Calculated properties

I loss from SiH2I2* to give SiH2I* and I* on the Si-terminated (111) facet of NiSi2 already carrying 7.8 Cl adatoms per nm², supercell area of 1.15 nm² by harmonic transition-state theory on optB88-vdW//rev-vdW-DF2 (remark: the same calculation in rev-vdW-DF2 missed its lab check on clean surfaces' barriers; the barrier may be too high, as the path starts above the reactants' lowest state; the surface itself rearranges; the layer rearranges into a higher form than its reference, and a lower one may exist) => base-10 logarithm of the forward reaction rate constant in s⁻¹ at 200 °C -18.3, base-10 logarithm of the forward reaction rate constant in s⁻¹ at 300 °C -13.1, base-10 logarithm of the forward reaction rate constant in s⁻¹ at 400 °C -9.4, log10 γ (reaction probability per gas-phase collision with the surface, no blocking by the layer, 300 °C) -26.3
amorphous CaMgSi2O6, reaction Si-O + NH3 → Si-NH2 + H-O of one molecule with one Si-O bond, at one 1.62 Å bond picked for a low transition state, with the attacked Si bonded to 4 O, and the leaving O to 1 Si, 2 Mg and 1 Ca at angles of 77°, 96° and 147° to the bond by r2SCAN+rVV10 (remark: a learned potential made the glass; other bonds change too; the highest of 3 saddles; rough, as the saddle's unstable mode wasn't resolved; the attacked bond doesn't fully break) => change in zero-point energy from the isolated gas molecule and empty glass to the transition state 0.05 eV
unmodified rhenium (0001), ordered monolayer of the thiol C10H5F17S (R-SH → RS* + ½ H2, R = 1H,1H,2H,2H-perfluorodecyl), molecules packed at 3.81 per nm², 1 to a cell by optB88-vdW on rev-vdW-DF2 geometries (remark: not checked against measurements; noisy by about 0.05 eV) => work function of the bare surface 5.26 eV
the aqueous oxidation of the Si-Si bond of SiHF-Si on an edge of a ten-atom cage cut from silicon and capped with H, as on a (100) face (a cluster model of silicon) by ClO⁻, 3 further explicit waters, etchant at 1 mol/L, multistep oxidation by ωB97M-V/SMD//B3LYP-D4 (remark: this method missed its lab check; only the oxidant's O transfer was searched, and its Cl transfer may be much faster) => contribution of the gas-phase electronic energy to Δ‡G at T = 25 °C -99.6 kJ/mol, continuum solvation contribution to the Gibbs energy of activation at 25 °C 62.1 kJ/mol, zero-point energy contribution to the Gibbs free energy of activation at 25 °C 11.7 kJ/mol, thermal correction to ΔH‡ at 25 °C (ZPE not included) -3.2 kJ/mol, activation entropy term −TΔS‡ at 25 °C 65.8 kJ/mol
adsorbed H2O2 on Ir(111) with preadsorbed CO at 7.8 per nm², supercell area of 1.03 nm² by RPBE//rev-vdW-DF2 (remark: the same calculation in rev-vdW-DF2 missed its lab check on clean surfaces) => adsorption energy ΔE_ads (exothermic negative) 0.51 eV
(In, F) co-substituted perovskite BaZrO3 (1 In on Zr sites and 1 F on O sites per 8 formula units), lowest-energy configuration found, zero stress, space group Pm by r2SCAN+rVV10 (remark: not checked against measurements; its symmetry isn't settled) => average Ba bond length 2.953 Å, minimum first-shell bond length R_min of Ba 2.820 Å, ECoN(Ba) 11.6, max. Ba displacement from ideal site 0.05 Å, average Zr bond length 2.096 Å, minimum first-shell bond length R_min of Zr 1.951 Å
α-cristobalite SiO2(101) surface with 4.9 single silanol groups/nm², reaction Ta-O-H* + SiH(NMe2)3 → Ta-O-SiH(NMe2)2* + HNMe2 (next cycle's ligand exchange; following O-H* + TaCl5 → O-TaCl4* + HCl and then O-TaCl4* + H2O → O-TaCl3(OH)* + HCl and then O-TaCl3(OH)* + H2O → O-TaCl2(OH)2* + HCl and then O-TaCl2(OH)2* + H2O → O-TaCl(OH)3* + HCl and then O-TaCl(OH)3* + H2O → O-Ta(OH)4* + HCl; the grafted Ta is bonded to one O and one OH of the surface), cell area 1.63 nm² by RPBE//r2SCAN+rVV10 (remark: r2SCAN+rVV10 missed its lab check on barriers; a barrierless path may exist; a higher saddle may lie on the way; the saddle covers only a later part of the step) => barrier height ΔE‡ referenced to the adsorbed reactant state 0.31 eV, ETS relative to the separated reactants 0.47 eV, effective activation barrier E_eff (maximum height of any state above any preceding state, desorption included) 0.47 eV
wurtzite aluminium nitride (P63mc), complex of a zirconium substitutional on aluminum and a magnesium substitutional on aluminum (Zr_{Al}–Mg_{Al}), charge -1, spin 1/2, about Cs symmetry, nucleus: Mg with 4 N at 2.00 to 2.07 Å, part of the defect, 2.94 Å from the atom with the most spin by HSE (remark: the isotropic part lacks core polarization) => principal value of A(²⁵Mg) with the lowest magnitude 0.04 MHz, magnesium-25 hyperfine interaction along the principal axis of second-strongest coupling -0.20 MHz, ²⁵Mg HFC principal component Aii (largest in magnitude) 0.45 MHz
cubic Ga3AlP4 (gallium aluminum phosphide) (P-43m), silicon substitutional on phosphorus (Si_{P}), ordered alloy by DD-RSH-CAM (remark: not converged with the cell's size; this method missed its lab check on levels) => zero-phonon transition energy for electron capture by the q = 0 defect 2.04 eV, reorganisation energy λ for electron capture by a centre of charge 0 0.29 eV, mean phonon energy Eph for capture of an electron by the 0 charge state 42 meV, lower bound to the Huang-Rhys S factor for electron capture at a centre in charge state 0 6.9, classical electron capture barrier ΔEb (initial charge 0) 2.63 eV, PL peak position for radiative electron capture by the 0 charge state 1.75 eV
surface reaction of adsorbed Ni(CH2CHCH2)2 with adsorbed H, giving adsorbed Ni(CH2CHCH2) and CH3CHCH2, on the mixed Ni/Si-terminated (010) face of NiSi with axes ordered b < a < c by r2SCAN+rVV10//rev-vdW-DF2 (remark: the same calculation in rev-vdW-DF2 missed its lab check; a much lower path may exist; only an estimate, as no saddle converged) => transition-state energy relative to the separately adsorbed reactants 2.29 eV
amorphous InGaZnO4 with 6.9 OH/nm², band of the Zn-O stretch of O bonded to Ga, In and Zn (mixed with the In-O stretch of O bonded to Ga, In and Zn; skeletal bend at Ga bonded to five O; one mode per cell) at the reacting site before the step O-H* + O-ZnEt* → (O)2Zn* + C2H6 (earlier: ZnEt2 binds at O-H and loses Et as C2H6), 1.2 nm² surface cell by GGA-PBEsol (remark: not checked against measurements; one small patch, and a learned potential made the glass) => out-of-plane IR intensity per cell 87 km/mol
amorphous Ga2O3 (a-Ga2O3), O atom (bonded to 3 Ga; 2.69 Å from the defect) at an O vacancy holding one H (charge +1; as H on metal; the missing O was bonded to 3 Ga; nearest metals Ga at 1.6 Å, Ga at 2.8 Å, Ga at 3.0 Å, Ga at 3.1 Å and Ga at 3.3 Å) by LAK on r2SCAN geometries (remark: such values missed their lab check; a learned potential made the glass) => ¹⁷O QCC (C_Q) 5.34 MHz
elementary step cyclo[C(CHCH3)CHCHCHCH]* + O* -> cyclo[C(CHCH2)CHCHCHCH]* + OH* on the Rh(100) surface by harmonic transition-state theory on rev-vdW-DF2 (remark: this method missed its lab check on barriers; a lower path, on which other bonds change too, may exist) => log10 of the forward reaction rate per site in s⁻¹ at unit coverages and 200 °C 3.1, log10 of the forward reaction rate per site in s⁻¹ at unit coverages and 300 °C 4.7, log10 of the forward reaction rate per site in s⁻¹ at unit coverages and 400 °C 5.9, log10 of the reverse rate constant in s⁻¹ at 300 °C, per site at unit coverages 2.0
gas-phase reaction TiBr3Cl + HCl → TiBr2Cl2 + HBr by CCSD(T)//ωB97X-D3(BJ) (remark: the same calculation in ωB97M-V missed its lab check on transition metals' reaction enthalpies) => ΔH_rxn at 298 K 3.7 kJ/mol
gaseous MgC4H10O in the saturated vapor over solid Mg4(OiPr)4(Me)4, molecular crystal in the P2/c structure, primitive cell of 2 formula units by rev-vdW-DF2 (remark: this method missed its lab check on differences between like compounds; melting and decomposition are ignored; this method overstates metal-organics' vapor pressures, on average over tenfold; this functional's sublimation energies depend on the pseudopotentials) => mole fraction at the temperature giving a vapor pressure of 1 Torr 2.1e-12
bare Co(0001), O atom (in ClMoO2; bonded to Mo, and to 2 Co of the surface) of the adsorbed product of the step MoO2Cl2 → MoO2Cl* + Cl*, coverage 1.19 per nm² by RPBE ΔSCF on r2SCAN+rVV10 geometries (remark: its lab check passed, but had no case like this; the product may have lower forms) => O 1s binding energy (referenced to the Fermi level, calibrated to one measured line) 530.44 eV